Calculated properties

Compound & Symmetry & Case & observed & Theory & Remark & Bulk modulus [GPa] \\
\hline
Cd$_{4}$Se$_{2}$STe & I-42m & - & - & PET-OMat-S (machine-learned potential) & - & 44 \\
Bi$_{2}$NiCu$_{3}$Au$_{2}$ & Amm2 & - & - & MACE-MPA-0 (machine-learned potential) & - & 83 \\
TaZrHfSe$_{6}$ & Cm & at the lattice parameters of HfZrTaS$_{6}$ & - & r²SCAN+D3(BJ) & - & 74 \\
Al$_{2}$Au$_{2}$Cd$_{2}$Sr & R-3m & - & - & PET-OMat-S (machine-learned potential) & - & 56 \\
ZnPt$_{3}$Sc$_{4}$ & P4/mmm & - & - & MACE-MPA-0 (machine-learned potential) & - & 112 \\
NbAlPb$_{2}$O$_{6}$ & Fm-3m & at the lattice parameters of Ba$_{2}$AlNbO$_{6}$ & - & r2SCAN & - & 152 \\
Ag$_{14}$CoAl & Cmmm & - & - & EAM (force field) & - & 107 \\
NbV$_{4}$CN$_{4}$ & R3m & - & - & MACE-MPA-0 (machine-learned potential) & - & 294 \\
NbRh4Al & F-43m & on the lattice of NbCo4Al & - & r2SCAN & - & 636 \\
PdTe & F-43m & - & - & r2SCAN & - & 76 \\
CuBiBaTe$_{2}$Se & Cmc2$_{1}$ & - & - & PET-OMat-S (machine-learned potential) & - & 34 \\
Co$_{2}$CaBaSi$_{2}$ & P4mm & - & - & MACE-MPA-0 (machine-learned potential) & doubtful: it relaxed to a cell whose proportions differ from the given one's by over 8% & 37 \\
BaCuZnGe2 & I-4m2 & - & - & HSE12 & - & 64 \\
AlCd$_{2}$AgS$_{4}$ & I-42m & - & - & PET-MAD-S 1.6+D3(BJ) (machine-learned potential) & - & 65 \\
TlHg$_{2}$CsTe$_{4}$ & I222 & - & - & r2SCAN & - & 12 \\
AlW$_{2}$TiC$_{2}$ & P6$_{3}$/mmc & - & - & SevenNet-l3i5 (machine-learned potential) & - & 213 \\
CaHF & P4/nmm & - & - & PBEsol & - & 63 \\
Zr$_{2}$HfCr$_{2}$S$_{8}$ & C2/m & - & - & PET-OMat-S (machine-learned potential) & - & 45 \\
Cs2TlCrF6 & Fm-3m & - & - & MACE-MPA-0 (machine-learned potential) & - & 28 \\
ZrHfSeS$_{5}$ & Pm & - & - & r²SCAN+D3(BJ) & - & 42 \\
cubic ZrO2 & Fm-3m & - & ZrO2 (cubic, Fm-3m): bulk modulus = 239 GPa (film, nanostructure, nanocrystalline, 5-10 nm grains, stabilizer-free, derived from indentation, nanoindentation) & rVV10+U & - & 235 \\
TiY$_{3}$O & Pm-3m & at the lattice parameters of Y$_{3}$ZrO & - & PBEsol & - & 66 \\
SiTe & Cmc21 & started as P21 & - & BEEF-vdW & - & 18 \\
Al$_{3}$Ga$_{3}$InSb$_{7}$ & R3m & - & - & r2SCAN & - & 53 \\